First-principles data

Calculations on a C–Ge defect pair (CSi–GeSi) in β-Si$_{3}$N$_{4}$ (charge -1, spin 1/2, about C1 symmetry, nucleus: Si with 4 N at 1.73 to 1.77 Å, 2.99 Å from the atom with the most spin) with DFT-HSE06 (remark: the isotropic part lacks core polarization) yield a ²⁹Si principal hyperfine coupling constant (smallest in magnitude) of -70.8 MHz, an intermediate-magnitude principal value of the ²⁹Si hyperfine tensor of -70.9 MHz and a silicon-29 hyperfine interaction along the principal axis of strongest coupling of -83.4 MHz.

Calculations on a Pt–S defect pair (PtSi–SSi) in Si-I (charge -1, spin 1/2, about Cs symmetry, nucleus: Si with 1 Pt at 2.35 Å and 3 Si at 2.35 to 2.37 Å, 2.35 Å from the atom with the most spin, mean of 2 alike) with DFT-HSE06 (remark: this charge is never the stable one; the isotropic part lacks core polarization) yield a ²⁹Si principal hyperfine coupling constant (smallest in magnitude) of -117 MHz, an intermediate-magnitude principal value of the ²⁹Si hyperfine tensor of -120 MHz and a silicon-29 hyperfine interaction along the principal axis of strongest coupling of -161 MHz.

With DFT-HSE06, we obtain for Co on Si's site in 3C-SiC (F-43m) (3C polytype, charge 0, spin 1/2, about Cs symmetry, nucleus: Si with 4 C at 1.87 to 1.89 Å, 3.13 Å from the atom with the most spin, mean of 2 alike) (remark: the isotropic part lacks core polarization) a ²⁹Si principal hyperfine coupling constant (smallest in magnitude) of -22.2 MHz, an intermediate-magnitude principal value of the ²⁹Si hyperfine tensor of -23.0 MHz and a silicon-29 hyperfine interaction along the principal axis of strongest coupling of -27.5 MHz.

Calculations on a Ti–vacancy defect pair (TiHf–VSi) in zircon-type HfSiO$_{4}$ (charge -3, spin 1/2, about Cs symmetry, nucleus: Si with 4 O at 1.62 to 1.63 Å, 3.72 Å from the atom with the most spin) with DFT-HSE06 (remark: the isotropic part lacks core polarization) yield a ²⁹Si principal hyperfine coupling constant (smallest in magnitude) of -23.7 MHz, an intermediate-magnitude principal value of the ²⁹Si hyperfine tensor of -24.0 MHz and a silicon-29 hyperfine interaction along the principal axis of strongest coupling of -32.6 MHz.

With DFT-HSE06, we obtain for S on O's site next to S on O's site in alpha-quartz SiO2 (P3221) (charge +1, spin 1/2, about C2 symmetry, nucleus: Si with 3 O at 1.59 to 1.60 Å and 1 S at 2.13 Å, 2.13 Å from the atom with the most spin, mean of 2 alike) (remark: the isotropic part lacks core polarization) a ²⁹Si principal hyperfine coupling constant (smallest in magnitude) of 12.2 MHz, an intermediate-magnitude principal value of the ²⁹Si hyperfine tensor of 13.6 MHz and a silicon-29 hyperfine interaction along the principal axis of strongest coupling of 14.7 MHz.

Calculations on C on O's site next to Si on Zr's site in monoclinic ZrO2 (P21/c) (charge +3, spin 1/2, on the O site with 3 Zr at a mean 2.09 Å, about C1 symmetry, nucleus: Si with 4 O at 1.71 to 1.84 Å and 1 C at 1.85 Å, part of the defect, 1.85 Å from the atom with the most spin) with DFT-HSE06 (remark: the isotropic part lacks core polarization) yield a ²⁹Si principal hyperfine coupling constant (smallest in magnitude) of -48.3 MHz, an intermediate-magnitude principal value of the ²⁹Si hyperfine tensor of -50.8 MHz and a silicon-29 hyperfine interaction along the principal axis of strongest coupling of -66.1 MHz.

With DFT-HSE06, we obtain for a Re atom occupying a Si lattice site (ReSi) in zinc-blende SiGe (an ordered alloy, charge +1, spin 1, about Td symmetry, nucleus: Si with 4 Ge at 2.40 to 2.41 Å, 3.96 Å from the atom with the most spin, mean of 12 alike) (remark: a mean over unlike nuclei or directions; the isotropic part lacks core polarization) a ²⁹Si principal hyperfine coupling constant (smallest in magnitude) of -12.0 MHz, an intermediate-magnitude principal value of the ²⁹Si hyperfine tensor of -12.0 MHz and a silicon-29 hyperfine interaction along the principal axis of strongest coupling of -16.0 MHz.